Simulation summary

## double perovskite Ba2YSbO6
DFT (r2SCAN) results
mean Bader atomic volume of barium: 22.8 Å³
mean Bader atomic volume of yttrium: 11.7 Å³
mean Bader atomic volume of antimony: 8.7 Å³
mean Bader atomic volume of oxygen: 14.0 Å³

## Co2Rh5Ir2 [#12]
DFT (r2SCAN) results
mean Bader atomic volume of cobalt: 9.9 Å³
mean Bader atomic volume of rhodium: 13.8 Å³
mean Bader atomic volume of iridium: 15.6 Å³

## Ca3Cd3CoO8 [#166]
r2SCAN+U results
mean Bader atomic volume of calcium: 11.5 Å³
mean Bader atomic volume of cadmium: 15.2 Å³
mean Bader atomic volume of cobalt: 7.1 Å³
mean Bader atomic volume of oxygen: 14.0 Å³

## Y2SnTe [#166]
r2SCAN+rVV10 results
mean Bader atomic volume of yttrium: 17.3 Å³
mean Bader atomic volume of tin: 42.4 Å³
mean Bader atomic volume of tellurium: 42.3 Å³

## CsCl-type zirconium cobalt
DFT (r2SCAN) results
mean Bader atomic volume of zirconium: 14.4 Å³
mean Bader atomic volume of cobalt: 18.6 Å³

## ScCrZn4 [F-43m]
DFT (r2SCAN) results
mean Bader atomic volume of scandium: 11.6 Å³
mean Bader atomic volume of chromium: 15.7 Å³
mean Bader atomic volume of zinc: 16.1 Å³

## FrFeF3 [#12]
r2SCAN+U results
mean Bader atomic volume of francium: 35.7 Å³
mean Bader atomic volume of iron: 9.7 Å³
mean Bader atomic volume of fluorine: 14.6 Å³

## BaSrMg2Ge2 [#99]
DFT (r2SCAN) results
mean Bader atomic volume of barium: 30.6 Å³
mean Bader atomic volume of strontium: 22.9 Å³
mean Bader atomic volume of magnesium: 7.7 Å³
mean Bader atomic volume of germanium: 48.3 Å³

## Y4RhCu2Zn [#166]
DFT (r2SCAN) results
mean Bader atomic volume of yttrium: 16.3 Å³
mean Bader atomic volume of rhodium: 29.8 Å³
mean Bader atomic volume of copper: 23.7 Å³
mean Bader atomic volume of zinc: 25.6 Å³

## MnZrS3 [P21/m]
DFT (r2SCAN) results
mean Bader atomic volume of manganese: 11.4 Å³
mean Bader atomic volume of zirconium: 12.5 Å³
mean Bader atomic volume of sulfur: 23.4 Å³

## NbW5Mo6 [#71]
DFT (r2SCAN) results
mean Bader atomic volume of niobium: 13.8 Å³
mean Bader atomic volume of tungsten: 16.8 Å³
mean Bader atomic volume of molybdenum: 15.5 Å³

## NbCoRhCu [F-43m]
DFT (r2SCAN) results
mean Bader atomic volume of niobium: 12.7 Å³
mean Bader atomic volume of cobalt: 12.6 Å³
mean Bader atomic volume of rhodium: 17.0 Å³
mean Bader atomic volume of copper: 11.7 Å³

## Ca2YMgSe4 [#10]
DFT (r2SCAN) results
mean Bader atomic volume of calcium: 13.8 Å³
mean Bader atomic volume of yttrium: 15.8 Å³
mean Bader atomic volume of magnesium: 6.4 Å³
mean Bader atomic volume of selenium: 35.7 Å³

## C4H7O3N [#7]
r2SCAN+rVV10 results
mean Bader atomic volume of carbon: 6.9 Å³
mean Bader atomic volume of hydrogen: 4.8 Å³
mean Bader atomic volume of oxygen: 17.3 Å³
mean Bader atomic volume of nitrogen: 17.4 Å³

## HfCuGa [#186]
DFT (r2SCAN) results
mean Bader atomic volume of hafnium: 14.5 Å³
mean Bader atomic volume of copper: 16.0 Å³
mean Bader atomic volume of gallium: 17.8 Å³

## KLiPbSe2 [#12]
r2SCAN+rVV10 results
mean Bader atomic volume of potassium: 22.4 Å³
mean Bader atomic volume of lithium: 3.6 Å³
mean Bader atomic volume of lead: 34.1 Å³
mean Bader atomic volume of selenium: 41.9 Å³

## EuMg2H6 [#123]
DFT (r2SCAN) results
mean Bader atomic volume of europium: 18.5 Å³
mean Bader atomic volume of magnesium: 6.1 Å³
mean Bader atomic volume of hydrogen: 12.9 Å³

## ZnAlSb2 [I-42d]
r2SCAN+rVV10 results
mean Bader atomic volume of zinc: 18.9 Å³
mean Bader atomic volume of aluminum: 10.9 Å³
mean Bader atomic volume of antimony: 41.7 Å³

## Fe3GaN [R-3m]
DFT (r2SCAN) results
mean Bader atomic volume of iron: 10.8 Å³
mean Bader atomic volume of gallium: 14.8 Å³
mean Bader atomic volume of nitrogen: 8.4 Å³

## strontium aluminate [#62]
DFT (r2SCAN) results
mean Bader atomic volume of strontium: 13.5 Å³
mean Bader atomic volume of aluminum: 3.4 Å³
mean Bader atomic volume of oxygen: 12.7 Å³

## SrCo3Ge2 [#194]
DFT (r2SCAN) results
mean Bader atomic volume of strontium: 19.4 Å³
mean Bader atomic volume of cobalt: 13.1 Å³
mean Bader atomic volume of germanium: 21.6 Å³

## La2MgZn6 [P-3m1]
DFT (r2SCAN) results
mean Bader atomic volume of lanthanum: 24.2 Å³
mean Bader atomic volume of magnesium: 8.1 Å³
mean Bader atomic volume of zinc: 21.4 Å³

## RhGa3 [#136]
DFT (r2SCAN) results
mean Bader atomic volume of rhodium: 18.4 Å³
mean Bader atomic volume of gallium: 16.9 Å³

## NiBiAs [#14]
DFT (r2SCAN) results
mean Bader atomic volume of nickel: 12.9 Å³
mean Bader atomic volume of bismuth: 25.3 Å³
mean Bader atomic volume of arsenic: 21.2 Å³

## K2MoO3(SeO3) [#14]
DFT (r2SCAN) results
mean Bader atomic volume of potassium: 19.8 Å³
mean Bader atomic volume of molybdenum: 9.3 Å³
mean Bader atomic volume of selenium: 15.9 Å³
mean Bader atomic volume of oxygen: 16.5 Å³

## CsNaCeF6 [P-31c]
DFT (r2SCAN) results
mean Bader atomic volume of cesium: 38.5 Å³
mean Bader atomic volume of sodium: 8.3 Å³
mean Bader atomic volume of cerium: 16.1 Å³
mean Bader atomic volume of fluorine: 19.0 Å³

## CrZr6I12 [#148]
r2SCAN+rVV10 results
mean Bader atomic volume of chromium: 21.5 Å³
mean Bader atomic volume of zirconium: 16.4 Å³
mean Bader atomic volume of iodine: 43.8 Å³

## Sc11Ru4 [Fm-3m]
DFT (r2SCAN) results
mean Bader atomic volume of scandium: 13.0 Å³
mean Bader atomic volume of ruthenium: 38.3 Å³

## BaSr2Zn2 [#15]
DFT (r2SCAN) results
mean Bader atomic volume of barium: 37.7 Å³
mean Bader atomic volume of strontium: 37.6 Å³
mean Bader atomic volume of zinc: 41.4 Å³

## C10H12N2NiO6S2 [P-1]
r2SCAN+rVV10 results
mean Bader atomic volume of nitrogen: 12.1 Å³
mean Bader atomic volume of hydrogen: 4.3 Å³
mean Bader atomic volume of nickel: 8.8 Å³
mean Bader atomic volume of carbon: 10.1 Å³
mean Bader atomic volume of oxygen: 15.9 Å³
mean Bader atomic volume of sulfur: 13.7 Å³

## monoclinic bismuth chromite
r2SCAN+U results
mean Bader atomic volume of bismuth: 17.1 Å³
mean Bader atomic volume of chromium: 7.6 Å³
mean Bader atomic volume of oxygen: 11.6 Å³

## BaCa3Au4 [P4/mmm]
DFT (r2SCAN) results
mean Bader atomic volume of barium: 25.6 Å³
mean Bader atomic volume of calcium: 14.4 Å³
mean Bader atomic volume of gold: 34.1 Å³